Calculated properties

Calculations on trigonal ZnGe₄Te₅ in No. 156 with HSEsol yield a calculated least direct gap of 1.22 eV, a density of 6.16 g/cm³ and an energy above competing phases of 37 meV/atom.
Calculations on orthorhombic WO₃ in No. 27 with HSEsol yield a calculated band gap of 3.1 eV. As measured, WO3 (P21/c) has a band gap of 2.75 eV (crystalline).
Calculations on BiCuTe2 in P3m1 with HSE06 hybrid DFT yield a formation energy of -0.2 eV/atom. As measured, BiCuTe2 (phase not stated) has a formation enthalpy of -61.3 kJ/mol (298 K, EMF).
With HSE06 hybrid DFT, we obtain for monoclinic LiGeTaO₅ in No. 14 a calculated least direct gap of 5.69 eV and a calculated band gap with spin-orbit coupling of 5.62 eV.
Calculations on 1T-PtS₂ with HSE06 with spin-orbit coupling where it matters, at 300 K yield a density-of-states mass of the electrons in HSE06 of 1.30 mₑ.
Calculations on monoclinic Li₂Ba₆AgRe₃N₁₂ in No. 11 with r2SCAN meta-GGA yield a density of 6.57 g/cm³, an energy above competing phases of 5 meV/atom and a cohesive energy of 4.97 eV/atom.
Calculations on Pd2BeSi in P21 with r2SCAN meta-GGA yield a formation energy of -0.5 eV/atom.
Calculations on cubic AlCl₃ in No. 214 with HSE06 hybrid DFT yield a calculated least direct gap of 6.58 eV.
Calculations on rhombohedral Mg₁₅NiO₁₆ in No. 166 (temperature: 300) with Boltzmann equation in r2SCAN+U yield a mean width of the phonons, as a share of their frequency, at 300 K by the Boltzmann equation in r2SCAN+U of 0.76 %.
Calculations on Ga7N6 in P3m1 with r2SCAN, for the best-conducting or the mean polarisation (remark: above a zero of ε1 at 1.20 eV that is too damped to count) yield an energy of the lowest plasmon for the best-conducting or the mean polarisation of 18.52 eV.
With r2SCAN+U, with HSE06's ε∞, we obtain for cubic Ba₂VWO₆ in No. 225 a static dielectric constant of 18.
With r2SCAN meta-GGA, we obtain for orthorhombic CsSrI₃ in No. 63 a volume of 49 Å³/atom.